Simulation summary

Q: What does HSE12 give for the neutral Vac_V defect in BaV2F6 (barium vanadium fluoride) [P-31m] (periodic cell with 27 atoms) (remark: not the ground state)?
A: The total magnetic moment per cell is 13 μ_B and the largest atomic spin magnetic moment is 2.417 μ_B.

Task: estimate the HLE16 result for the In_Ge defect in Ga2Na2GeSe6 [Fdd2] (1/4 substitution) (remark: doubtful).
Answer: total magnetic moment per cell 1.001 μ_B

Q: What does r²SCAN give for Mn substituting for Ag in LaAgO [P4/nmm] (1 in 8) (remark: doubtful: the moment doesn't fit the electron count, so bands are partly filled on this k-mesh)?
A: The total magnetic moment per cell is 5.332 μ_B and the largest atomic spin magnetic moment is 4.611 μ_B.

Q: What does r²SCAN give for the Fe_Bi defect in MgBi2O6 (magnesium bismuth oxide) [P4_2/mnm] (1/8 substitution)?
A: The total magnetic moment per cell is 3 μ_B and the largest atomic spin magnetic moment is 2.453 μ_B.

Q: What does r2SCAN+rVV10 give for Re substituting for Mo in CaMoO4 [C2/c] (1 in 4)?
A: The total magnetic moment per cell is 1 μ_B and the largest atomic spin magnetic moment is 0.411 μ_B.

Q: What does PBEsol give for the neutral V_O defect (site 2 of 3) in CoCaS2O8 [C2/m] (periodic cell with 36 atoms)?
A: The total magnetic moment per cell is 9 μ_B and the largest atomic spin magnetic moment is 2.538 μ_B.

Task: estimate the r²SCAN result for the C_N defect (4-fold site) in TaLaN2O [Pmc2_1] (1/16 substitution).
Answer: total magnetic moment per cell 1 μ_B and largest atomic spin magnetic moment 0.455 μ_B

Task: estimate the r2SCAN+D3(BJ) result for a neutral At interstitial in AlSeAt [C2/m] (36-atom cell).
Answer: total magnetic moment per cell 1.002 μ_B and largest atomic spin magnetic moment 0.347 μ_B

Q: What does r²SCAN give for the Zr_Mo defect in epsilon-MoO3 (1/8 substitution)?
A: The total magnetic moment per cell is 2 μ_B and the largest atomic spin magnetic moment is 1.536 μ_B.

Q: What does PBEsol+D3 give for the Pb_Na defect (site 1 of 2) in Na2KSbCl6 [R3] (1/8 substitution)?
A: The total magnetic moment per cell is 0.999 μ_B and the largest atomic spin magnetic moment is 0.259 μ_B.

Q: What does B3LYP give for the neutral Bi_i defect in CsMg4SbBi2 [P4/mmm] (periodic cell with 32 atoms)?
A: The total magnetic moment per cell is 1 μ_B and the largest atomic spin magnetic moment is 0.145 μ_B.

Q: What does r²SCAN give for the Mn_Cu defect in stannite-type SnZnCu2S4 (doped with 25% manganese) (remark: doubtful: the moment doesn't fit the electron count, so bands are partly filled on this k-mesh)?
A: The total magnetic moment per cell is 4.404 μ_B and the largest atomic spin magnetic moment is 4.260 μ_B.